First-principles data

| Crystal | Space group | System | Functional | Remark | Result | experimental value |
|---|---|---|---|---|---|---|
| orthorhombic In6Al6SbAs11 | No. 17 | hydrogen in an interstitial position (H_i) | the study of a defect (r²SCAN+rVV10, against HSE06's band edges) | - | defect's formation energy in mid-gap, under the growth that favours it 1.67 eV | - |
| monoclinic hafnium tungsten carbide (Hf2WC3) | No. 12 | - | r2SCAN meta-GGA | - | energy of formation -0.7 eV per atom | - |
| trigonal lanthanum beryllium silicide (La2Be29Si4) | No. 150 | - | r2SCAN meta-GGA | - | shear modulus 106 GPa; Young's modulus 240 GPa | - |
| Pd3PtInAl | Pmn21 | (120) surface | r²SCAN+rVV10 | - | work function 4.8 eV | - |
| TiMoGa2Ge2 | F222 | (311) surface, sites: 2 | the study of adsorption in the RPA (on RPBE's orbitals and structures) | - | energy of CO on one atom less that at its best other site, in the RPA 0.17 eV | - |
| monoclinic rubidium tantalum niobium oxide (RbTaNb2O8) | No. 13 | - | r²SCAN+rVV10 | - | net moment 0.0 μB per atom | - |
| CrSnAsO6 | P42nm | - | r²SCAN+U | - | energy of formation -1.9 eV per atom | - |
| tetragonal Zn2SiS4 | No. 121 | - | HSE06 hybrid DFT | - | calculated least direct gap 4.28 eV; density 3.23 g/cm³; energy above competing phases 18 meV/atom | - |
| (110) orthorhombic silicon diselenide surface | No. 33 | - | r2SCAN meta-GGA | - | surface energy 0.5 J/m² | - |
| tetragonal zirconia | No. 137 | - | r2SCAN meta-GGA | - | mean surface energy of the equilibrium shape 1.28 J/m²; flatness of the equilibrium shape 1.08; elongation of the equilibrium shape 1; sphericity of the equilibrium shape 0.90; formation energy of a 5 nm particle -3.594 eV per atom | ZrO2 (tetragonal, P42/nmc): mean surface energy = 0.9 J/m² (powder, nanostructure, surface enthalpy, nanocrystalline, area from XRD crystallite size, oxide melt solution calorimetry) |
| tetragonal MgFe2Rh4Hg2H | No. 139 | face: (0 0 1) | r2SCAN meta-GGA | - | mean surface energy of the equilibrium shape 0.77 J/m²; share of the equilibrium shape on its main form of face 65 %; flatness of the equilibrium shape 3.8; elongation of the equilibrium shape 1; sphericity of the equilibrium shape 0.69; formation energy of a 5 nm particle -0.101 eV per atom | - |
| orthorhombic TeSeO4 | No. 29 | - | r²SCAN+rVV10 | - | density 5.11 g/cm³; energy above competing phases 32 meV/atom; cohesive energy 3.68 eV/atom | TeSeO4 (Cc): density = 4.927 g/cm³ (X-ray diffraction) |
| tetragonal nickel platinum boride (Ni8Pt8B) | No. 139 | - | r2SCAN meta-GGA | - | energy of formation -0.1 eV per atom | - |
| orthorhombic scandium tin oxide (Sc2SnO) | No. 62 | - | r2SCAN meta-GGA | - | largest atomic moment 0.19 μB; magnetisation 0.05 T; size of the spin polarisation at Fermi level 58 % | - |
| tetragonal titanium tungsten carbide (TiWC2) | No. 123 | - | r2SCAN meta-GGA | - | bulk modulus 333 GPa | - |
| monoclinic ZnCrP2S6 | No. 4 | - | r²SCAN+rVV10 | - | net moment 0.0 μB per atom | - |
| cubic silver vanadium selenide (Ag3VSe4) | No. 215 | - | r2SCAN meta-GGA | - | volume 29 Å³ per atom | - |
| MgAl2GeO6 | Imma | - | HSE06 hybrid DFT | - | net moment 0.0 μB per atom | - |
| monoclinic potassium arsenide (K5As4) | No. 14 | - | r²SCAN+rVV10 | - | bulk modulus 15 GPa | - |
| trigonal magnesium beryllium aluminum nitride (MgBe2Al2N4) | No. 164 | - | r2SCAN meta-GGA | - | density 3.18 g/cm³; energy above competing phases 87 meV/atom; cohesive energy 5.27 eV/atom | - |
| Ni2GeMoRe2O14 | P-31c | - | r²SCAN+U+rVV10 | - | largest atomic moment 1.71 μB; magnetisation 0.00 T; lead of parallel spins over the best other order -2 meV per magnetic atom | - |
| NaLa(CN2)2 | I422 | (112) surface | r2SCAN meta-GGA | - | surface energy 0.6 J/m² | - |
| Sc6PtCu26Al3 | P-4m2 | - | r2SCAN meta-GGA | - | mean energy of a set of vacancies 1.29 eV | - |
| monoclinic K2ZnHfSeS3 | No. 8 | - | HSE06 hybrid DFT | - | calculated least direct gap 1.98 eV; calculated band gap with spin-orbit coupling 1.96 eV | - |
| triclinic lead yttrium bismuth oxide (Pb2Y2Bi4O11) | No. 1 | - | r²SCAN+U | - | shear modulus 22 GPa; Young's modulus 58 GPa | - |
| monoclinic Ag2GaBO4 | No. 7 | - | r2SCAN meta-GGA | - | energy of formation -1.5 eV per atom | - |
| MgBeTe2 | I-42d | - | G0W0 with spin-orbit coupling | - | calculated band gap 3.3 eV | - |
| YSnF7 | P21 | (10-1) surface, against: CdTe | HSE06, as a correction to r²SCAN+rVV10 | the crystal distorts in a learned potential | ionisation energy by HSE06 11.71 eV; electron affinity by HSE06 4.49 eV | - |
| tetragonal ordered Mg0.25Cd0.25Zn0.5S | No. 82 | - | r²SCAN+rVV10 | - | energy of formation -1.1 eV per atom | - |
| SrInSnBr5 | P21/c | - | HSE06 hybrid DFT | - | calculated band gap 3.6 eV | - |
| orthorhombic Be3SeS2 | No. 31 | hydrogen in an interstitial position (H_i) | the study of a defect (r²SCAN, against HSE06's band edges) | - | defect's formation energy in mid-gap, under the growth that favours it 2.57 eV | - |
| CaFe2O4-type calcium gallate | - | - | PBE0 | - | band gap by PBE0 5.81 eV | - |